{"compound": "MnAlIn", "space_group": "Imma", "method": "HSE06", "remark": "not the ground state", "energy of mixing from MnAl2 and MnIn2 in the P4/mmm structure [meV/atom]": 63.80, "Poisson's ratio (Hill average)": 0.222, "longitudinal speed of sound in a polycrystal [km/s]": 4.351, "transverse speed of sound in a polycrystal [km/s]": 2.600, "elastic Debye temperature [K]": 310.2}